{"formula": "hexagonal TaN", "sg": "P-62m, No. 189", "case": "sulfur interstitial migration, ground state S on a N site with the N kicked out, highest saddle point for migration along [001], S coordinated by 4 Ta and 2 N, host Ta and N displaced from lattice sites", "xc": "DFT-r2SCAN", "closest S-Ta contact [Å]": 2.19, "closest S-N contact [Å]": 2.39, "distance from S to the nearest ideal Ta lattice site (vacant) [Å]": 1.31, "separation between the sulfur atom and the closest vacant nitrogen lattice site [Å]": 1.4}
{"formula": "transition state for cleaving the Hf-O bond of the Hf(OH)3-OHf(OH)3 cluster model of HfO2 with water in aqueous solution", "case": "1 further explicit water, in pure water, hydrolysis; at this point: Hf-O breaks", "xc": "B3LYP-D4/C-PCM", "internuclear distance of the scissile Hf–O bond to the leaving group [Å]": 3.232, "absolute value of the imaginary frequency [cm⁻¹]": 88}